DFT results

r²SCAN gives SrNiO3 (#186) (remark: signs depend on the cell's orientation) a NLO coefficient d31 of -1.62 pm/V and a NLO coefficient d33 of -1.25 pm/V.
r²SCAN+rVV10 gives köttigite (Zn3(AsO4)2·8H2O) a maximum phonon wavenumber of 3518 cm^-1, a highest LO phonon frequency at Γ of 3516 cm^-1, a ⟨ω_ph⟩ of 953 cm^-1, a Debye temperature Θ_D based on the mean phonon frequency ⟨ω⟩ of 1828 K, a width of the largest phonon bandgap of 1439 cm^-1 and a vibrational zero-point energy of 177.2 meV/atom.
r²SCAN gives the Ti 2p core level of NiTiTe2 (Pmna) (reference: titanium, in space group 194) a binding energy with respect to E_F of 454.39 eV, a core-level shift (CLS) of 0.59 eV, an initial-state contribution to the core-level shift of 0.65 eV and a core-hole screening contribution to the binding energy shift of -0.06 eV.
r²SCAN predicts that CoMn2Ti2S8 (#12) (T/K = 300) (remark: metallic, and in good metals electrons carry most of the heat; the lattice part leaves out scattering by electrons, so may be too high) has a κ_L along a in a single 100 nm grain of 1.4 W/m-K, an intragrain lattice thermal conductivity along b for a grain size of 100 nm of 3.2 W/m-K and a single-grain lattice thermal conductivity κ_l (c axis, 100 nm grain) of 1.7 W/m-K.
r²SCAN gives PdZrF6 (P-31c) an average second-order on-site IFC of Pd atoms of 219 N/m, an average second-order on-site IFC of Zr atoms of 440 N/m and an average second-order on-site IFC of F atoms of 119 N/m.
r²SCAN gives KNaNdTaO5 (#129) (T/K = 300) a κ_L along a in a single 100 nm grain of 2.4 W/m-K, an intragrain lattice thermal conductivity along b for a grain size of 100 nm of 2.4 W/m-K and a single-grain lattice thermal conductivity κ_l (c axis, 100 nm grain) of 1.5 W/m-K.
r²SCAN+SOC gives p-type carriers in BiGeTe3 (#162) (remark: The undoped crystal's own electrons and holes change the coefficient by 10 μV/K or more up to 10¹⁸ per cm³ at 300 K, up to 10¹⁹ at 600 K and up to 10²⁰ at 900 K, and the second set's often at heavier doping and lower temperature too. Those values, of which some even have their sign reversed, hang on the gap, and on giving electrons and holes the same relaxation time. r2SCAN usually makes a gap too narrow. HSE06 gives these bands a gap of 0.08 eV) a thermoelectric power (TEP) at 300 K with doping of 1e+18 per cubic centimetre of 109 μV/K, a thermoelectric power (TEP) at 300 K with doping of 1e+19 per cubic centimetre of 203 μV/K, a thermoelectric power (TEP) at 300 K with doping of 1e+20 per cubic centimetre of 112 μV/K and a thermoelectric power (TEP) at 300 K with doping of 1e+21 per cubic centimetre of 41 μV/K.
r²SCAN gives Cu3VTe3S (#160) a main Raman peak position of 217 cm^-1, a strongest Raman peak area as % of total spectral area of 39, a scattering efficiency of the strongest Raman line of 11000 ×10⁻⁹ per cm per sr, a Raman efficiency (total) of 27000 ×10⁻⁹ per cm per sr and an average electronic dielectric constant of 9.48.
HSE06+SOC gives Hg2CdTe2S (Cmc21) a thermopower of the undoped material at 300 K assuming DOS-proportional scattering of -767 μV/K, a thermopower of the undoped material at 600 K assuming DOS-proportional scattering of -363 μV/K and a thermopower of the undoped material at 900 K assuming DOS-proportional scattering of -232 μV/K.
HSE06+SOC predicts that p-type carriers in Ba2AgBi (#225) has a maximum power factor per unit relaxation time (PF/τ) for Seebeck magnitudes ≥ 100 μV/K at 300 K of 18 ×10¹⁰ W/(m K² s) and a maximum power factor per unit relaxation time (PF/τ) for Seebeck magnitudes ≥ 100 μV/K at 600 K of 59 ×10¹⁰ W/(m K² s).
PBEsol+SOC gives Bi4InSe7 (#164) a phonon cutoff energy of 21 meV.
r²SCAN predicts that BaAgSF (P4/nmm) has a one-dimensional rms displacement of Ag atoms at 0 K of 0.052 Å, a one-dimensional rms displacement of Ba atoms at 0 K of 0.038 Å, a one-dimensional rms displacement of S atoms at 0 K of 0.056 Å and a one-dimensional rms displacement of F atoms at 0 K of 0.065 Å.
r²SCAN+SOC gives Cu2ZnSiTeS3 (#8) (remark: The undoped crystal's own electrons and holes change the coefficient by 10 μV/K or more up to 10¹⁸ per cm³ at 900 K, and the second set's often at heavier doping and lower temperature too. Those values hang on the gap, and on giving electrons and holes the same relaxation time. r2SCAN usually makes a gap too narrow. HSE06 gives these bands a gap of 1.84 eV) an intrinsic carrier concentration at 600 K of 7.7e+14 cm^-3 and an intrinsic carrier concentration at 900 K of 7.4e+16 cm^-3.
r²SCAN gives double perovskite La2MgPtO6 (T/K = 300) a median mean free path of heat-carrying phonons of 58 nm, a median speed of heat-carrying phonons of 2.9 km/s and a median lifetime of the phonons responsible for heat conduction of 16 ps.
r²SCAN and HSE06 predicts that Al3CrS6 (R3) has a maximum polar-mode LO frequency ω_LO of 453 cm^-1.
r²SCAN and r²SCAN+rVV10 predicts that C2H9Ag2N2S3Sb (#7) has an ε(0) of 8.